| formula | symmetry | system | functional | result |
|---|---|---|---|---|
| Ga3B2As5 | Imm2, orthorhombic | neutral As-site vacancy (V_As) (next to 2 B and 2 Ga), 50-atom cell | r2SCAN+rVV10 | total magnetization of the cell 1 Bohr magnetons; maximum spin magnetic moment on a single atom 0.256 Bohr magnetons |
| Y2CN2O2 | P-3m1, trigonal | Se-on-N substitution (Se_N), 1 in 18 | DFT (LDA) | calculated largest gap near E_F 3.356 eV; calculated E_gap (HOMO-LUMO) 0.000 eV |